Task: estimate the r²SCAN-D4//ωB97X-D3(BJ) result for the gas-phase dissociative electron attachment e⁻ + SnMe3(OiPr) → SnMe2(OiPr)⁻ + CH3 (remark: not checked against measurements).
Answer: thermochemical threshold energy at 0 K 0.71 eV

Q: What does PBE0-D3(BJ)//ωB97X-D3(BJ) give for the gas-phase dissociation Al(CH2tBu)Cl2 → AlCl2 + CH2tBu (remark: not checked against measurements)?
A: The bond dissociation energy at 0 K is 3.29 eV.

Q: What does rev-vdW-DF2 on r²SCAN+rVV10 geometries give for the reaction Si-O + NH3 → Si-NH2 + H-O of one molecule with one Si-O bond in porous organosilicate glass (SiCOH) with two methyl groups to three Si (modelled as Si27C18O45H54) (at one 1.63 Å bond picked as typical, with the attacked Si bonded to 4 O, and the leaving O to 2 Si at an angle of 137° to the bond) (remark: not checked against measurements; the glass is a bond-switching model)?
A: The energy of the molecule beside the bond before it reacts (relative to the free gas and the empty glass) is 0.34 eV.

Task: estimate the optB88-vdW//PBE0-D3(BJ) result for the gas-phase reaction Ni(CH2CHCH2)2 → Ni + CH2CHCH2CH2CHCH2 (remark: the same calculation in ωB97M-V missed its lab check on main-group barriers; the saddle lies below the separated products; the products need a change of spin).
Answer: activation enthalpy at 298 K (one step) 120.8 kJ/mol

Q: What does HSE06 on r²SCAN geometries give for an In atom (neighbours O at 2.09, 2.12, 2.13, 2.16 and 2.26 Å; nearest metal In at 3.16 Å; 4.21 Å from the defect) at an O vacancy (charge +1; the missing O was bonded to 2 Ga and 1 Zn; nearest metals Ga at 1.8 Å, Ga at 1.8 Å, Zn at 2.2 Å, Ga at 3.2 Å and In at 3.4 Å) in amorphous InGaZnO4 of low density (5.24 g/cm³) (remark: a learned potential made the glass; this form is never the stable one in HSE06)?
A: The net s spin on the atom (in its PAW sphere) is 0.004 electrons, the net p spin on the atom (in its PAW sphere) is 0.003 electrons and the net d spin on the atom (in its PAW sphere) is 0.001 electrons.

Task: estimate the r²SCAN+rVV10 result for the ligand transfer F* + AlCl(CH3)2 → Cl* + AlF(CH3)2, which hands Cl to a top Ga atom (originally bonded to 5 F) on GaF3(01-12) at its fivefold site (2.01 nm² cell).
Answer: zero-point correction to the adsorption energy before reaction 0.05 eV

Task: estimate the PBEsol result for the band of the torsion of OH bonded to Si (2 modes per cell) at the reacting site after the step O-H* + Hf(OMe)4 → O-Hf(OMe)3* + MeOH on α-cristobalite SiO2(101) with 4.9 single silanols per nm² (1.6 nm² cell) (remark: not checked against measurements; the product may have lower forms).
Answer: infrared intensity (per cell, field normal to the surface) 27 km/mol

Task: estimate the r²SCAN on r²SCAN+rVV10 geometries result for a C atom (in C8H8O2Ru; bonded to H, 2 C and Ru; C-C 1.42 to 1.43 Å, C-Ru 2.16 Å; one of 2 alike) of the adsorbed product of the step Ru(chd)(CO)3 → Ru(chd)(CO)2* + CO (chd = 1,3-cyclohexadiene) on (0001) face of beta-Si3N4 bearing 6.0 NH2 and 6.0 NH species per square nanometre (adsorption density 0.67 nm⁻²) (remark: the product may have lower forms).
Answer: Bader charge of C (ground state) -0.01 e, Bader charge of C (with the core hole, counting its charge) -1.21 e and adsorbate's gain of Bader electrons with the core hole (which overstates the charge transfer) 0.14